{"compound": "ferrous bromide (FeBr2)", "system": "2D sheet, +3% biaxial strain in its plane", "method": "DFT (LDA)", "total magnetic moment per atom [μB/atom]": 1.3}
{"compound": "MnNiP (manganese nickel phosphide)", "space_group": "P-62m, hexagonal", "method": "DFT-PBE", "total magnetic moment per atom [μB/atom]": 0.8}
{"compound": "AgCuCoSn intermetallic", "space_group": "F-43m, cubic", "system": "at 10 GPa", "method": "DFT-PBE", "remark": "doubtful", "total magnetic moment per atom [μB/atom]": 0.1}
{"compound": "BaSrRu2O6 (barium strontium ruthenium oxide)", "space_group": "Amm2, orthorhombic", "system": "+2% uniaxial strain along [100]", "method": "DFT-PBE", "total magnetic moment per atom [μB/atom]": 0.0}